DFT results

According to MACE-MPA-0 (machine-learned potential), Mo1 N2 Ta1 in Imm2 has a frequency of the lowest Γ-point optical mode (negative values denote imaginary frequencies) of 101.4 cm-1.
According to LAK, the Rh2 S3 (0001) surface in R-3c (7.9 Å slab) has a VBM depth below vacuum of 5.35 eV.
At the r2SCAN meta-GGA level, a neutral sodium-site vacancy (V_Na) (13-fold site) in Cu4 Na2 S3 in C2/m (36 atoms/cell) shows a calculated largest energy gap near the Fermi level of 0.294 eV and a calculated energy of the lowest unoccupied state relative to the highest occupied state of 0.000 eV.
According to r²SCAN+SOC, the (100) surface of BaZn2P2 in I4/mmm (7.9 Å film) (remark: doubtful: it includes the strain energy of another functional's geometry) has a surface energy γ of 0.85 J m⁻².
At the DFT (PBE) level, a (100) film of WMoGe2Si2 (about 8 Å thick (on the ordered crystal's own axes), with Hf for the outermost Ge) shows an avg. NN distance r_NN of 2.650 angstrom, a distance between the outermost atomic planes of 7.127 angstrom and a substituent–host NN distance in the slab of 2.768 angstrom.
According to DFT-LDA, the Co1 Fe2 Pd1 (1 1 0) surface in P4/mmm (5.7 Å slab) has an electron work function of 5.07 eV.
According to RPBE, a neutral phosphorus-site vacancy (V_P) (site 2 of 4) in As2 Ga1 In5 P4 in P1 (24 atoms/cell) (remark: doubtful) has a total spin moment m_s of the cell of 0.035 μB and a largest atomic spin magnetic moment of 0.006 μB.
According to HSEsol, a sheet of 1T-SnSe2 in P-3m1 (1 layer) has an electron affinity (EA) of 5.16 eV. Experiment gives SnSe2 (P-3m1) an electron affinity of 5.18 eV (n-type).
According to DFT (PBEsol), ordered Hf0.5Zr0.5N in P4/mmm has an average DOS within approximately ±0.2 eV of the Fermi level of 0.310 states/eV per atom and an average Fermi velocity of 10.22 10⁵ m/s.
According to r²SCAN+D3(BJ)-ATM, a neutral tungsten-site vacancy (V_W) in Nb1 Se3 Te1 W1 in P3m1 (24-atom supercell, referenced to the pure elements) (remark: doubtful: it includes the strain energy of another functional's geometry) has a formation energy of 4.69 eV.
At the DFT-LDA level, WMoN2 in P3m1 shows an average DOS within approximately ±0.2 eV of the Fermi level of 0.637 states/eV per atom.
According to DFT (PBE), a neutral oxygen-site vacancy (V_O) (site 1 of 6) in ordered Hf0.25Zr0.75O2 in Amm2 (24-atom supercell, referenced to the pure elements) (remark: doubtful: it includes the strain energy of another functional's geometry) has a formation energy of 6.13 eV.